Simulation summary

Compound	Space group	System	Method	Remark	Result
Br₂Cl₄Cs₂Ir	I4/mmm	-	DFT-LDA	-	mean density of states in a window of roughly ±0.4 eV centred on E_F 0.719 states/eV per atom; degree of spin polarisation around E_F -22.41 %; highest spin magnetic moment among all atomic sites 0.552 Bohr magnetons
CsS	P-62m	-	PBEsol+D3	doubtful: it includes the strain energy of another functional's geometry	formation energy from the elements -1.09 eV/atom
Ba5Au2Bi	Fmmm	La substituting for Ba (14-fold site), 1 in 20	r2SCAN meta-GGA	doubtful: it includes the strain energy of another functional's geometry	energy of substitution 0.29 eV
Mo₈TaW₂	C2/m	(110)-oriented surface, t_film = 12.4 Å	r2SCAN+SOC	-	mean density of states in a window of roughly ±0.2 eV centred on E_F 0.673 states/eV per atom